compound; symmetry; case; method; net spin moment of the cell [μB]; largest spin moment on one atom [μB]
Cs2TlVSe4; I-42m; Cd substituting for Tl, 1 in 4; r²SCAN+rVV10; 1; 0.605
Cu₃K₂Se₄O₁₂; P1̄, #2; neutral Cu vacancy (VCu) (site 1 of 2), 42-atom host supercell; r²SCAN+D4; 3; 0.723